Simulation summary

crystal	system	theory	remark	result
bilayer of GaSe-type GaInS2 (S-Ga-In-S from the bottom) on PtSe2 in AbC AccA stacking	registry given bottom first, anions in caps, strained to a shared lattice constant a	optB86b-vdW	not checked against measurements; sensitive to the choice of valence shells	interlayer spacing between the facing atomic planes 2.996 Å
*RuCl(CO) → *Ru(CO) + *Cl on the Al/Ru-terminated RuAl(110) facet	-	harmonic transition-state theory on optB88-vdW//rev-vdW-DF2	the same calculation in rev-vdW-DF2 missed its lab check on barriers	log10 of the forward rate constant in s⁻¹ (200 °C) 7.9; log10 of the forward rate constant in s⁻¹ (300 °C) 8.9; log10 of the forward rate constant in s⁻¹ (400 °C) 9.5; log10 of the backward rate constant in s⁻¹ (300 °C, per site at unit coverages) 12.9
initially clean α-MoO₃(010) surface after adsorption of 10.8 HF molecules per nm²	A = 1.29 nm² per surface cell	r2SCAN+rVV10	a rebuilt layer, which a real surface needn't reach; the slab may be too thin	number of broken back bonds in the cell 6
ferroelectric orthorhombic HfO₂	C_{O}-F_{O} associate, charge +2, spin 1/2, on the O site with 3 Hf at a mean 2.10 Å and the O site with 3 Hf at a mean 2.10 Å, about C1 symmetry, nucleus: Hf with 6 O at 2.09 to 2.30 Å and 1 C at 2.23 Å, 2.23 Å from the atom with the most spin	PBEsol on HSE06 geometries	the electron may be partly the host's own	net spin on the atom (in its Voronoi cell) 0.050 electrons